Compound; Method; Remark; Activation energy (Ea) relative to the adsorbed reactant state [eV]; Transition-state energy relative to the gas-phase reactant [eV]
the reaction cyclo[C(CH(CH3)2)CH2CH2C(CH3)CHCH]* → cyclo[C(CH(CH3)2)CHCH2C(CH3)CHCH]* + H* on Ru(10-15); r²SCAN+rVV10//rev-vdW-DF2; the same calculation in rev-vdW-DF2 missed its lab check; 0.17; -3.63